Calculated properties

[PET-OMAD-S (machine-learned potential)] Sr2Zn2As3 in C2/m, no. 12, (001) plane strained biaxially by -1.2%: strain energy = 2.105 meV per atom, mean in-plane stress (negative in compression) = -1.231 GPa
[r2SCAN] lead(II) titanate in R3c, no. 161: photon energy at which the absorption coefficient reaches 10 μm⁻¹ = 3.551 eV, reflectance at 589 nm = 22.22 %, optical constant n at 589 nm = 2.783, extinction coefficient k at 589 nm = 0.000, optical constant n at 193 nm = 2.562, extinction coefficient k at 193 nm = 1.595 [measured: PbTiO3 (tetragonal, P4mm): refractive index 2.75 (at 589 nm)]
[PBEsol] SrY4Se5 in R-3m, no. 166, +2.25% [0001]/[1-100] shear strain: density of electronic states g(E) within roughly 0.2 eV on either side of the Fermi level = 0.388 states/eV per atom, strain energy = 2.473 meV per atom, shear stress = 1.460 GPa
[PBEsol] Ge6Se5Te in C2/m, no. 12, +3% axial strain in the [100] direction: volume per atom = 22.4 Å^3/atom
[PET-OMat-S (machine-learned potential)] PtPdV6Si4 in Pm, no. 6: formation enthalpy = -0.44 eV/atom
[HSE06] Lu3ScO6 in R-3, no. 148: calculated lowest direct bandgap = 5.919 eV
[HSE06] ZrAu3 in Pmmn, no. 59, (010) plane strained biaxially by -1.5%: volume per atom = 18.0 Å^3/atom
[r2SCAN] HfTa3N4 in C2/m, no. 12: volume per atom = 11.1 Å^3/atom
[r2SCANh] InGaP2 in P3m1, no. 156: calculated band gap Eg = 1.41 eV [measured: Ga0.5In0.5P (alloy, F-43m): band gap 1.9 eV (298 K, direct, random alloy (disordered Ga/In))]
[LAK] MoTiTe4 in P-6m2, no. 187: density of electronic states g(E) within roughly 0.2 eV on either side of the Fermi level = 0.201 states/eV per atom
[OFR2] PtTa2Te6 in C2/m, no. 12, P = 0.5 GPa: density of electronic states g(E) within roughly 0.2 eV on either side of the Fermi level = 0.451 states/eV per atom
[TM] Pt4NiCu5 in P4/mmm, no. 123, (001) plane strained biaxially by -1% (remark: doubtful): density of electronic states g(E) within roughly 0.2 eV on either side of the Fermi level = 0.958 states/eV per atom, spin polarization ratio near the Fermi energy = -22.72 %, maximum spin magnetic moment on a single atom = 0.356 μ_B